Computed values

compound & symmetry & system & method & remark & result \\
\hline
a-In-Ga-O (cation ratio In:Ga = 1:2) & - & 18 non-hydroxyl O atoms (those within 4 Å of the defect) at an O vacancy holding two H (charge +2; as one H on metal and a hydroxyl; the missing O was bonded to 2 In and 1 Ga; nearest metals Ga at 1.9 Å, In at 2.7 Å, Ga at 3.0 Å, Ga at 3.2 Å and In at 3.4 Å) & r²SCAN & not checked against measurements; a learned potential made the glass; without the cell's charged background, about 0.2 eV higher per unit of positive charge & initial-state ⟨E$_{B}$(defect) − E$_{B}$(no defect)⟩ for the O 1s level of the same atoms 0.16 eV \\
Ti–O bond rupture upon HF$_{2}$⁻ attack on the Ti-silicate model compound Ti(OH)$_{3}$-OSi(OH)$_{3}$ in aqueous media & - & 3 further explicit waters, etchant at 1 mol/L, a path on which the metal first binds the new group & r2SCAN-D4/SMD//B3LYP-D4 & this method missed its lab check; includes the metal's uptake of water; the metal may hold too few waters; forms with a further bridge, which can be much lower, were left out & relative Gibbs energy of IM3 (bond unbroken, new non-aqua ligand on the metal center, separated reactants = 0, 25 °C) -43.7 kJ/mol; G$_{rel}$ of the 4th TS (Ti–O bond-breaking step, 25 °C, separated reactants as reference) -38.0 kJ/mol \\
amorphous In-Ga-Zn-O (In:Ga:Zn = 2:1:3) & - & O atom (bonded to 2 Ga and 1 Zn; 2.65 Å from the defect) at interstitial H (charge +1; as a hydroxyl; nearest metals Ga at 2.4 Å, In at 2.5 Å, Zn at 2.6 Å, Zn at 2.7 Å and In at 3.2 Å) & r²SCAN & not checked against measurements; a learned potential made the glass; includes a lasting rearrangement of the glass; without the cell's charged background, about 0.2 eV higher per unit of positive charge; with the core hole its sign may differ & initial-state contribution to the O 1s binding energy shift from the average over O atoms in the defect-free film -0.14 eV; initial-state chemical shift of the O 1s XPS binding energy from the same atom's defect-free value 0.12 eV \\
monoclinic HfO$_{2}$(010) sandwiched between W(110) electrodes & - & Hf atom (bonded to 5 O at 2.08 to 2.17 Å and 1 W at 3.18 Å; 4.3 Å from the defect's centre; 3.0 Å into the monoclinic HfO2(010) from the electrode's outer plane) at C on O's site (1.4 Å outside the electrode's outer plane) in a stack & LAK ΔSCF on r2SCAN geometries & atoms' shifts narrowly missed their lab check; one small model of the interface; atoms move off their sites; a final state screened by an electron from the metal, up to 1 eV under the poorly screened one; the oxide's binding energies are probably too high & ΔBE (Hf 4f, Fermi-referenced solid minus vacuum-referenced HfF$_{4}$ gas) -8.79 eV \\
water molecule added to amorphous gallium–zinc oxide (Ga:Zn = 5:1), either intact or as two hydroxyl groups & - & at a site beside a void where it rests at charge 0 as a whole molecule, with O bonded to Ga at 2.14 Å, Fermi level at the conduction band minimum, against water vapour & DD-PBE0 & a learned potential made the glass; not checked against measurements, and a related check on crystals missed; without dispersion; one site in one model & energy required to form the defect in charge state 0 -0.13 eV \\
amorphous Ga-Zn oxide (Ga:Zn = 1:1) & - & O vacancy with one H 3.2 Å away (charge 0; as H on metal; the missing O was bonded to 2 Ga and 1 Zn; the metals nearest to the vacant site are Ga at 1.6 Å, Zn at 1.7 Å, Zn at 2.6 Å, Ga at 3.1 Å and Ga at 3.2 Å) & r²SCAN & not checked against measurements; a learned potential made the glass; this form is never the stable one in HSE06 & standard deviation of the full EPR spectrum due to In, Ga and H hyperfine splittings 77.9 mT; root-mean-square width of the entire electron spin resonance spectrum arising from indium, gallium and hydrogen hyperfine interactions (neglecting the nucleus that broadens it most) 2.2 mT; participation ratio P of the spin distribution (~160-atom cell, whole cell = 1) 0.037 \\
amorphous In-Zn oxide (In:Zn = 1:2) & - & O atom (bonded to 4 In; 3.46 Å from the defect) at an O vacancy (charge +2; the missing O was bonded to 1 In and 3 Zn; nearest metals Zn at 1.6 Å, Zn at 2.2 Å, Zn at 2.2 Å, In at 3.2 Å and In at 3.3 Å) & HSE06 on r2SCAN geometries & such values missed their lab check; a learned potential made the glass; includes a lasting rearrangement of the glass & C_Q (e²qQ/h) of ¹⁷O -3.75 MHz \\
hydroxylated bixbyite In$_{2}$O$_{3}$(111) at a bridging-OH density of 3.4 nm⁻² & - & reaction O-InMe2* + N2O → O-InMe(OMe)* + N2 (oxidant's insertion; following O-H* + InMe3 → O-InMe2* + CH4; the grafted In is bonded to one O and one OH of the surface), 1.78 nm² cell & r2SCAN+rVV10 & - & saddle-point distance R(In···O) of the bond formed in the reaction 2.26 Å; saddle-point distance R(C···O) of the bond formed in the reaction 2.27 Å; saddle-point distance R(In···C) of the bond broken in the reaction 2.38 Å; saddle-point distance R(O···N) of the bond broken in the reaction 1.49 Å; imaginary wavenumber of the transition state (lower limit) 720 cm-1 \\
zinc blende indium phosphide & - & complex formed by P-site N and P-site O, charge -1, C1 but nearly Cs symmetry, local vibrational mode: the 3rd highest of 5 & r²SCAN & - & mode kinetic energy fraction on the defect O 0.92; fractional contribution to the kinetic energy of the mode from one indium atom located 2.15 Å from the defect oxygen 0.03; vibration angle of the defect's O atom from a ⟨111⟩ direction 18 ° \\
Co (cobalt) & Fm$\bar{3}$m & atomic nitrogen adsorbed on the (111) surface, unreconstructed, with the B step (close-packed, with a triangular microfacet), on the vicinal (332) surface with terraces 11.3 Å wide, one N per 7.3 Å of step & RPBE on rescaled PBEsol geometries & the same calculation in r2SCAN+rVV10 missed its lab check; the binding is too near zero to tell its sign & E$_{terrace}$ − E$_{step}$ (total energies at the most stable site of each kind, positive if the step is preferred) 0.00 eV; step energy change Δβ per unit length (N moved from terrace to step) 0.0 meV/Å; log₁₀(θ$_{step}$/θ$_{terrace}$) for the most favorable step and terrace sites in the dilute Boltzmann limit at 25 °C -0.1; log₁₀(θ$_{step}$/θ$_{terrace}$) for the most favorable step and terrace sites in the dilute Boltzmann limit at 200 °C 0.0; log₁₀(θ$_{step}$/θ$_{terrace}$) for the most favorable step and terrace sites in the dilute Boltzmann limit at 400 °C 0.0 \\
F diffusion along the Σ11 (113)[1-10] symmetric tilt grain boundary in bcc W & - & - & RPBE & the same calculation in r2SCAN missed its lab check & E$_{m}$ of interstitial F along [1$\bar{1}$0] 0.68 eV; E$_{m}$ of interstitial F along [33$\bar{2}$] 3.28 eV \\
non-crystalline Ga$_{2}$O$_{3}$ & - & Ga atom (bonded to 4 O; to 5 O without the defect; 2.43 Å from the defect) at an O vacancy holding one H (charge +1; as H on metal; the missing O was bonded to 3 Ga; nearest metals Ga at 1.9 Å, Ga at 2.0 Å, Ga at 2.4 Å, Ga at 2.8 Å and Ga at 3.6 Å) & r²SCAN & not checked against measurements; a learned potential made the glass; without the cell's charged background, about 0.2 eV higher per unit of positive charge; with the core hole its sign may differ & initial-state contribution to the Ga 1s binding energy shift from the average over Ga atoms in the defect-free film 0.72 eV; initial-state chemical shift of the Ga 1s XPS binding energy from the same atom's defect-free value 0.45 eV \\